{"formula": "Ag₄CaPd₂", "sg": "No. 139", "case": "Agᵢ (q = 0) center, 28 atoms per supercell", "xc": "optB86b-vdW", "density of states within about 0.4 eV of the Fermi level [states/eV per atom]": 0.357}
{"formula": "Ge₄NiPtZr₂", "sg": "No. 6", "case": "Ni_Ge (q = 0) center (next to 3 Ge, 2 Ni, 1 Pt and 3 Zr), 32 atoms per supercell", "xc": "HSE06 hybrid DFT", "density of states within about 0.4 eV of the Fermi level [states/eV per atom]": 0.329}
{"formula": "Cu3TaSe2Te2", "sg": "Cmm2", "case": "Zn substituting for Cu (site 2 of 2), 1 in 12", "xc": "r2SCAN meta-GGA", "lattice constant a [Å]": 8.166, "lattice constant b [Å]": 8.369, "lattice constant c [Å]": 5.786, "mean distance from the doped site to its 6 nearest neighbours [Å]": 2.721, "change in volume per atom [%]": 0.207}
{"formula": "FGaS", "case": "I_S center in a sheet, 1/12 substitution", "xc": "r2SCAN+D4", "remark": "doubtful", "work function [eV]": 3.01}
{"formula": "AgBiCl₆Cs₂", "sg": "No. 87", "xc": "DFT (PBEsol)", "remark": "doubtful", "hole mass (harmonic mean over directions) [m_e]": 0.404}
{"formula": "Pd3Se4", "sg": "C2/m", "xc": "r2SCAN meta-GGA", "elastic Debye temperature [K]": 220.0}
{"formula": "ordered SnSTe₀.₇₅Se₀.₂₅", "sg": "No. 6", "xc": "rev-vdW-DF2", "density of states within about 0.4 eV of the Fermi level [states/eV per atom]": 0.254, "energy of mixing from SnSSe and SnSTe in the Pmc21 structure [meV/atom]": 8.532}
{"formula": "Cd3Zn2SeTe4", "sg": "R3m", "case": "(11-20) surface, 6.6 Å film", "xc": "HSE06 hybrid DFT", "mean distance to the nearest neighbour [Å]": 2.637, "distance between the film's outermost nuclei [Å]": 5.025, "shortest distance between two atoms [Å]": 2.587}
{"formula": "BaAg3Sn", "sg": "I4mm", "case": "(100) surface, 7.4 Å film", "xc": "r2SCAN+rVV10+SOC", "work function [eV]": 3.65}
{"formula": "AuSn(110) slab", "sg": "No. 123", "case": "14.6 Å slab", "xc": "DFT (PBEsol)", "work function [eV]": 4.34}
{"formula": "RhSnZn(110) slab", "sg": "No. 216", "case": "4.3 Å slab", "xc": "DFT (PBEsol)", "work function [eV]": 4.53}
{"formula": "C₈Ta₅Ti₃", "sg": "No. 21", "case": "Vac_Ti (q = 0) center (site 2 of 2), 32-site supercell, all Δμ = 0 relative to the elemental phases", "xc": "r2SCAN+SOC", "remark": "doubtful: it includes the strain energy of another functional's geometry", "defect formation energy [eV]": 5.91}
{"formula": "Al₈Fe₄Sc", "sg": "No. 139", "case": "Sc_Fe (q = 0) center, 26 atoms per supercell", "xc": "r2SCAN+rVV10", "density of states within about 0.4 eV of the Fermi level [states/eV per atom]": 0.466, "spin polarisation near the Fermi level [%]": -27.36, "net spin moment of the cell [μB]": 11.09, "largest spin moment on one atom [μB]": 2.089}
{"formula": "Al₆CuNiPt₂", "sg": "No. 8", "xc": "r2SCAN meta-GGA", "energy of formation [eV/atom]": -0.77}
{"formula": "B₄HfNb₂", "sg": "No. 71", "xc": "OFR2", "density of states within about 0.4 eV of the Fermi level [states/eV per atom]": 0.175}
{"formula": "Ba₂BiNbO₆", "sg": "No. 146", "case": "Nb_Ba (q = 0) center (site 1 of 2), 30-site supercell, all Δμ = 0 relative to the elemental phases", "xc": "DFT (PBEsol)", "remark": "doubtful: the cells may differ in a second way, such as a distortion that only some of them made, so their differences needn't come from the stated change", "defect formation energy [eV]": 2.10}